DFT results

We ran rev-vdW-DF2 on the (131) surface of ZrSi2 in Cmcm (outer planes as cut: Zr/Si/Si/Zr at depths of 0.0/0.1/1.9/2.0 Å, axes: 3.7 × 14.8 × 3.7 Å) (remark: not checked against measurements) and found that its surface energy γ (at mid-range chemical potentials) is 2.39 J m⁻², its surface energy γ (Si-poor limit) is 2.37 J m⁻² and its surface energy γ (Si-rich limit) is 2.41 J m⁻².
When an isolated slab with 6 metal-atom layers built from bulk ferroelectric Pca21 HfO2 in the (011) orientation (polarization along the c axis, (1×2) surface cell, 1 O²⁻ added to the positive side and 1 removed from the negative side per 74 Å²) is calculated with HSE06 on r2SCAN+rVV10 geometries (remark: not checked against measurements), the surface energy γ (mean of both faces) is 1.59 J m⁻², the energy with respect to the bulk monoclinic (P21/c) phase is 685.7 meV per cation, the bulk energy difference ΔE, parent phase minus monoclinic (P21/c) phase is 72.4 meV per cation, the energy of the modified slab minus that of the bare slab, per pair of charges added to the faces is -1.926 eV, the electron potential energy in vacuum outside the positive polar surface minus that outside the negative one is -0.69 eV and the ionisation energy change ΔIE from the bare film (bulk band-edge reference, two-face average) is -0.07 eV.
We ran LDA on rescaled PBEsol geometries on the (5 -1 1) surface of RuAl in Pm-3m (unreconstructed, vicinal to Al-ended (100), third lowest-energy edge termination in PBEsol at midway chemical potentials, whose least coordinated atom is Al with 7 neighbours, with 1 fewer Al atom per period than the crystal and its terraces would have) (remark: not checked against measurements) and found that its surface energy γ (chemical potentials midway between the pure elements' limits) is 2.19 J m⁻².
When an isolated slab with 8 metal-atom layers built from bulk ferroelectric Pca21 Hf0.5Zr0.5O2 in the (111) orientation (P ∥ c, alternating Hf/Zr planes, 4 H2O(ads) per face and 1 H⁺ moved (P+ face → P− face) per 45 Å²) is calculated with r2SCAN on r2SCAN+rVV10 geometries (remark: not checked against measurements), the surface energy γ (mean of both faces, relative to the crystal and free H2O at 0 K) is -0.33 J m⁻², the energy with respect to the bulk monoclinic (P21/c) phase and isolated H2O at 0 K is -3.4 meV per cation, the bulk energy difference ΔE, parent phase minus monoclinic (P21/c) phase is 54.6 meV per cation and the ΔE per cell for H2O uptake by the bare film (ΔE < 0 is favorable) is -10.353 eV.
We ran LDA on r2SCAN+rVV10 geometries on a free-standing (01-11) film of 6 cation layers cut from hexagonal (P-3m1) La2O3 (indexed on a 3.9 × 3.9 × 6.1 Å cell, bare) (remark: not checked against measurements) and found that its surface energy γ (mean of both faces) is 0.85 J m⁻², its energy relative to the bulk hexagonal (P-3m1) phase is 243.4 meV per cation and its absolute electrostatic potential energy difference between the vacuum regions on either side of the slab is 0.00 eV.
When a free-standing (110) film of 8 cation layers cut from polar orthorhombic (Pca21) ZrO2 (polar axis c, with 4 H2O taken up on each face per 37 Å² cell) is calculated with LDA on r2SCAN+rVV10 geometries (remark: the same calculation in r2SCAN+rVV10 missed its lab check), the surface energy γ (mean of both faces, relative to the crystal and free H2O at 0 K) is -1.15 J m⁻² and the total-energy change on adsorption per H2O added to the pristine slab (negative if stabilizing) is -1.664 eV.
We ran rev-vdW-DF2 on orthorhombic NiSi (111) in Pnma, #62 (outer planes as cut: Si/Si/Ni/Si at depths of 0.0/0.1/0.2/0.4 Å, axes: 5.2 × 3.4 × 5.6 Å) (remark: not checked against measurements) and found that its surface energy γ (at mid-range chemical potentials) is 2.08 J m⁻², its surface energy γ (Si-poor limit) is 2.15 J m⁻² and its surface energy γ (Si-rich limit) is 2.00 J m⁻².
When a substrate-free film of 10 cation layers cut parallel to (11-20) from a wurtzite-type GaN crystal (P63mc) (with 1 adsorbed H2O per face in a 29 Å² surface unit cell) is calculated with r2SCAN+rVV10 (remark: this method missed its lab check), the surface energy γ (mean of both faces, relative to the crystal and free H2O at 0 K) is 0.95 J m⁻² and the total-energy change on adsorption per H2O added to the pristine slab (negative if stabilizing) is -2.217 eV.
We ran LDA on r2SCAN+rVV10 geometries on a cubic MgO (110) slab model (rock salt, Fm-3m, 10 cation layers, no substrate) ((2×2) surface cell of 50 Å², 5 H2O adsorbed per side) (remark: the same calculation in r2SCAN+rVV10 missed its lab check) and found that its surface energy γ (mean of both faces, relative to the crystal and free H2O at 0 K) is -1.04 J m⁻² and its total-energy change on adsorption per H2O added to the pristine slab (negative if stabilizing) is -2.221 eV.
When orthorhombic Ni2Si (001) in Pnma, #62 (outer planes as cut: Ni/Ni/Si/Ni at depths of 0.0/0.7/1.3/1.7 Å, axes: 5.0 × 3.7 × 7.0 Å) is calculated with rev-vdW-DF2 (remark: not checked against measurements), the surface energy γ (at mid-range chemical potentials) is 2.54 J m⁻², the surface energy γ (Si-poor limit) is 2.36 J m⁻² and the surface energy γ (Si-rich limit) is 2.73 J m⁻².
We ran PBEsol on r2SCAN+rVV10 geometries on the 12-cation-layer α-Al2O3(10-10) slab (corundum, R-3c) in vacuum (indexing cell 4.8 × 4.8 × 13.0 Å, biaxial strain: +2%, adsorbates: none) (remark: not checked against measurements) and found that its surface energy γ (mean of both faces, relative to the equally strained crystal) is 2.25 J m⁻², its energy relative to the bulk α (corundum, R-3c) phase without strain is 387.7 meV per cation, its energy of the equally strained crystal that it was cut from relative to the bulk α (corundum, R-3c) phase without strain is 13.3 meV per cation and its absolute electrostatic potential energy difference between the vacuum regions on either side of the slab is 0.00 eV.
When a freestanding (001)-oriented brookite (Pbca) TiO2 film 6 cation layers thick (indexing cell 9.2 × 5.4 × 5.1 Å, biaxial strain: -2%, adsorbates: none) is calculated with r2SCAN on r2SCAN+rVV10 geometries (remark: not checked against measurements), the surface energy γ (mean of both faces, relative to the equally strained crystal) is 1.16 J m⁻² and the absolute electrostatic potential energy difference between the vacuum regions on either side of the slab is 0.00 eV.
We ran RPBE//rev-vdW-DF2 on orthorhombic Rh2Si (100) in Pnma, #62 (outer planes as cut: Si/Si/Rh/Rh at depths of 0.0/0.3/0.7/1.4 Å, axes: 5.5 × 3.9 × 7.4 Å) (remark: not checked against measurements) and found that its surface energy γ (at mid-range chemical potentials) is 1.84 J m⁻².
We ran RPBE//rev-vdW-DF2 on the (0001) surface of Ni2Al3 in P-3m1 (outer planes as cut: Al/Ni/Al/Al at depths of 0.0/0.7/1.7/3.2 Å, axes: 4.0 × 4.0 × 4.9 Å) (remark: not checked against measurements) and found that its surface energy γ (at mid-range chemical potentials) is 1.80 J m⁻².
When cubic Cu (354) in Fm-3m, #225 (miscut from (111), without reconstruction) is calculated with PBEsol (remark: not checked against measurements), the surface energy γ is 1.80 J m⁻². When Cu (Fm-3m) is measured, the mean surface energy is 1.7 J/m² (solid-vapor).
When a substrate-free film of 3 cation layers cut parallel to (0001) from a wurtzite-type AlN crystal (P63mc) (2 by 2 cell, the positive face taking up 3 F⁻ and the negative face the same number of H⁺ for every 33 Å²) is calculated with r2SCAN+rVV10 (remark: not checked against measurements), the surface energy γ (mean of both faces, relative to the crystal and free HF at 0 K) is 0.00 J m⁻² and the ΔE vs. bulk WZ (P63mc) + free HF at 0 K is -1.2 meV per cation.
We ran r2SCAN on r2SCAN+rVV10 geometries on a cubic ZnO (110) slab model (rock salt, Fm-3m, 12 cation layers, no substrate) (clean surface) (remark: not checked against measurements) and found that its surface energy γ (mean of both faces) is 1.76 J m⁻², its relative energy (bulk P63mc wurtzite taken as zero) is 437.7 meV per cation, its energy of the crystal that it was cut from relative to the bulk wurtzite (P63mc) phase is 203.3 meV per cation and its absolute electrostatic potential energy difference between the vacuum regions on either side of the slab is 0.00 eV.
When the (110) surface of CoSi in P213 (outer planes as cut: CoSi/Si/Si/CoSi at depths of 0.0/0.6/1.0/1.6 Å) is calculated with rev-vdW-DF2 (remark: not checked against measurements), the surface energy γ (at mid-range chemical potentials) is 2.50 J m⁻², the surface energy γ (Si-poor limit) is 2.74 J m⁻² and the surface energy γ (Si-rich limit) is 2.25 J m⁻².
We ran PBEsol on r2SCAN+rVV10 geometries on a substrate-free GeO2 film (tetragonal rutile, P42/mnm) with (110) orientation and 4 layers of cations (uncapped, biaxial strain: -2%) (remark: not checked against measurements) and found that its surface energy γ (mean of both faces, relative to the equally strained crystal) is 0.95 J m⁻², its energy relative to the bulk rutile (P42/mnm) phase without strain is 324.6 meV per cation, its energy of the equally strained crystal that it was cut from relative to the bulk rutile (P42/mnm) phase without strain is 68.3 meV per cation and its absolute electrostatic potential energy difference between the vacuum regions on either side of the slab is 0.00 eV.
We ran optB88-vdW//rev-vdW-DF2 on hexagonal VSi2 (10-12) in P6_222, #180 (outer planes as cut: VSi/V/VSi/Si at depths of 0.0/0.4/0.8/1.2 Å) (remark: not checked against measurements) and found that its surface energy γ (at mid-range chemical potentials) is 2.82 J m⁻².